Crystal  Space group  Functional  Calculated direct gap E_g^dir [eV]
Cs₂AgNbSe₄  Fddd  r2SCAN+rVV10  2.22